alpha-BIBO in C2, monoclinic | r2SCAN | calculated least direct gap with spin-orbit coupling: 4.26 eV
Mg2AlSbO6 in R3, rhombohedral | r2SCAN | calculated least direct gap with spin-orbit coupling: 4.26 eV
La3Bi5O12 in I-43m, cubic | r2SCAN | calculated least direct gap with spin-orbit coupling: 3.18 eV
Zn3TeS2 in Cc | r2SCAN | calculated least direct gap with spin-orbit coupling: 1.95 eV
Sr2Zn2Sb2O in P63/mmc, hexagonal | r2SCAN | calculated least direct gap with spin-orbit coupling: 1.17 eV
Sr2Bi2O2S3 in C2/m, monoclinic | r2SCAN | calculated least direct gap with spin-orbit coupling: 1.43 eV
Ag2GeTe2S in Cmc21, orthorhombic | r²SCAN+rVV10 | calculated least direct gap with spin-orbit coupling: 0.41 eV
tungsten(VI) oxytetrafluoride (WOF4) in I4, tetragonal | r²SCAN+rVV10 | calculated least direct gap with spin-orbit coupling: 5.05 eV
CsKHfO3 in Cmcm, orthorhombic | r2SCAN | calculated least direct gap with spin-orbit coupling: 4.32 eV
Ag2TeO5 in Cc, monoclinic | r2SCAN | calculated least direct gap with spin-orbit coupling: 0.58 eV
ordered Sr0.75Ca0.25Te in Cmmm, orthorhombic | r²SCAN+rVV10 | calculated least direct gap with spin-orbit coupling: 1.75 eV
Y3IrO6 in R-3, rhombohedral | r2SCAN | calculated least direct gap with spin-orbit coupling: 2.25 eV
Sr2OTe in P4/nmm, tetragonal | r²SCAN+rVV10 | calculated least direct gap with spin-orbit coupling: 2.14 eV
Ba4Ir3TaO12 in R-3m, rhombohedral | r2SCAN | calculated least direct gap with spin-orbit coupling: 0.74 eV
Ag2CdGeTe4 in I-4, tetragonal | r²SCAN+rVV10 | calculated least direct gap with spin-orbit coupling: 0.17 eV
LaGeSbO6 in P312 | r2SCAN | calculated least direct gap with spin-orbit coupling: 4.66 eV
Ag3Mg2SbO6 in P3112, trigonal | r2SCAN | calculated least direct gap with spin-orbit coupling: 1.44 eV
BaSn(BO3)2 in R-3 | r2SCAN | calculated least direct gap with spin-orbit coupling: 4.83 eV
NaGaTe2 in I4/mcm, tetragonal | r²SCAN+rVV10 | calculated least direct gap with spin-orbit coupling: 0.64 eV
BaAg2SiTe2Se2 in C2 | r²SCAN+rVV10 | calculated least direct gap with spin-orbit coupling: 0.41 eV
Ca4Ta6O19 in I23, cubic | r2SCAN | calculated least direct gap with spin-orbit coupling: 3.31 eV
lanthanum(III) iodide (LaI3) in Cmcm, orthorhombic | r²SCAN+rVV10 | calculated least direct gap with spin-orbit coupling: 2.23 eV
SrThBr6 in Pmma | r²SCAN+rVV10 | calculated least direct gap with spin-orbit coupling: 2.78 eV
PbSO3 in P21/m | r2SCAN | calculated least direct gap with spin-orbit coupling: 3.16 eV